compound & space group & method & result & expt. \\
\hline
orthorhombic Ga2 Se5 Sn2 & Pna21, #33 & r2SCAN+rVV10 shifted to the HSE06 gap & refractive index na at 589 nm 3.40; b-axis refractive index at 589 nm 3.69; RI at 589 nm (along c) 4.19 & - \\
triclinic Cl3 H1 Pb1 & P-1, #2 & r2SCAN shifted to the HSE06 gap+SOC & n at 589 nm along the indicatrix axis 34° from the crystallographic c axis 1.92; n (λ = 589 nm, E at 36° to a) 2.00; refractive index at 589 nm for light polarized at 27° to b 2.07 & - \\
orthorhombic Ce1 Cl5 Fr1 & Immm, #71 & r2SCAN+U shifted to the HSE06 gap & refractive index na at 589 nm 1.76; b-axis refractive index at 589 nm 1.94; RI at 589 nm (along c) 1.89 & - \\
triclinic C6H3ClF5N & P-1, #2 & r2SCAN+rVV10 shifted to the HSE06 gap & refractive index at 589 nm for light polarized at 34° to b 1.46; n (λ = 589 nm, E at 46° to a) 1.75; n at 589 nm along the indicatrix axis 32° from the crystallographic c axis 1.77 & - \\
AcSiBO5 & P3121 & r2SCAN shifted to the HSE06 gap & refractive index for 589 nm light polarised normal to the c axis 1.75; RI at 589 nm (along c) 1.76 & - \\
monoclinic Cl1 Er1 Mo1 O4 & C2/m, #12 & r2SCAN shifted to the HSE06 gap & b-axis refractive index at 589 nm 1.92; n at 589 nm along the indicatrix axis 3° from the crystallographic c axis 2.05; refractive index n for 589 nm light polarised nearly normal to the b–c plane 2.06 & - \\
monoclinic Cl2 I4 Rb2 V1 & C2/m, #12 & r2SCAN+U+rVV10 shifted to the HSE06 gap & n at 589 nm along the indicatrix axis 57° from the crystallographic c axis 1.32; refractive index at 589 nm for light polarized at 8° to b 2.03; n (λ = 589 nm, E at 17° to a) 2.31 & - \\
orthorhombic F3 H4 Mn1 N1 & Pnma, #62 & r2SCAN+U shifted to the HSE06 gap & refractive index na at 589 nm 1.51; b-axis refractive index at 589 nm 1.50; RI at 589 nm (along c) 1.51 & F3 H4 Mn1 N1 (cubic perovskite, Pm-3m): refractive index 1.49 (visible range) \\